Calculated properties

When La6O6SeS2 in P-31m, #162 is calculated with DFT (PBEsol), the Voigt–Reuss–Hill shear modulus is 52.57 GPa, the aggregate Young's modulus Y (VRH) is 135.2 GPa, the c11 is 169.2 GPa, the c12 is 78.47 GPa and the c13 is 71.53 GPa.

When MgBeSe2 in I-42d is calculated with BEEF-vdW, the hole effective mass (harmonic mean over directions) is 0.577 m₀.

When WO2 in Pbcn, #60 (cell parameters taken from TiO2) is calculated with DFT (r2SCAN), the DOS near E_F (about ±0.4 eV) is 0.284 states/eV per atom.

When Sn2ReS3Se3 in Cm is calculated with r²SCAN+rVV10, the atomic volume is 22.5 Å^3/atom.

When La4Ta2O11 in P-1, #2 is calculated with SevenNet-l3i5 (machine-learned potential), the atomic volume is 14.8 Å^3/atom.

When In2VF6 in C2/m, #12 is calculated with PET-OMat-S (machine-learned potential) (remark: without LO-TO splitting), the highest Γ-point phonon frequency is 576 cm-1.

We ran DFT (PBEsol) on CuAl2O4 in Fd-3m, #227 (uniaxial strain ε = -1% along [111]) and found that its total magnetic moment per atom is 0.14 Bohr magnetons per atom.

We ran HSE06+D3 on C8H16N2O8S2 in P-1 (-1.5% uniaxial strain along [001], other dimensions held) (remark: doubtful) and found that its hole effective mass (harmonic mean over directions) is 8.085 m₀.

We ran DFT (PBEsol) on Ca2Co2N3 in C2/m, #12 (under 20 GPa pressure) and found that its total magnetic moment per atom is 0.00 Bohr magnetons per atom.

When ordered Si0.125Ge0.875 in P-4m2, #115 is calculated with DFT (PBEsol), the formation energy is 0.01 eV atom⁻¹.

When Rb4CuAgP2 in C2/m (C2/m order with 33% unlike pairs) is calculated with revPBE0, the calculated bandgap energy is 2.55 eV.

We ran hybrid DFT (HSE06) on Sn3CGe2 in P-4m2, #115 and found that its DOS near E_F (about ±0.4 eV) is 0.074 states/eV per atom.